According to HSE06 on r2SCAN geometries, a Ga atom (bonded to 5 O; to 6 O without the defect; 2.19 Å from the defect) at an O vacancy (charge +2; the missing O was bonded to 1 In, 2 Ga and 1 Zn; nearest metals Ga at 2.2 Å, Ga at 2.2 Å, In at 2.3 Å, Zn at 2.7 Å and In at 3.3 Å) in non-crystalline InGaZnO4 (remark: such values missed their lab check; a learned potential made the glass) has a ⁷¹Ga quadrupolar coupling constant C_Q of 17.7 MHz.